Formula  System  Functional  Remark  Result
α-cristobalite SiO2(101) surface with 4.9 single silanol groups/nm²  reaction O-InMe2* + glycol → O-InMe(OCH2CH2OH)* + CH4 (co-reactant's ligand exchange; following O-H* + InMe3 → O-InMe2* + CH4; the grafted In is bonded to one O and one OH of the surface), slab area 1.63 nm² per cell  rev-vdW-DF2//r2SCAN+rVV10  r2SCAN+rVV10 missed its lab check on barriers  E_act (adsorbed reactants → TS) 1.15 eV; energy of the transition state with respect to the infinitely separated reactants 0.03 eV; reverse barrier height measured from the adsorbed product state 1.15 eV
clean Ge(111)-2x2, adatom model  reaction In(CH3)3(g) → In(CH3)2* + CH3* (dissociative adsorption; In(CH3)2 goes to the Ge rest atom and CH3 to the Ge adatom) at an adatom and the nearest rest atom (bare Ge and bare Ge), periodic surface cell, 1.66 nm²  HSE06-D3(BJ)//r2SCAN+rVV10  r2SCAN+rVV10 missed its lab check on barriers  barrier height referenced to the adsorbed state 0.16 eV; TS energy vs. separated reactants -0.90 eV; reverse activation barrier E_a(rev) 1.11 eV
β-Si3N4(0001) with 6.0 NH2 and 6.0 NH per nm²  reaction N-InMe2* + N2H4 → N-InMe(NHNH2)* + CH4 (co-reactant's ligand exchange; following N-H* + InMe3 → N-InMe2* + CH4; the grafted In is bonded to one N and two NH2 of the surface), 1.50 nm² cell  HSE06-D3(BJ)//r2SCAN+rVV10  r2SCAN+rVV10 missed its lab check on barriers; other bonds change too  E_act (adsorbed reactants → TS) 1.52 eV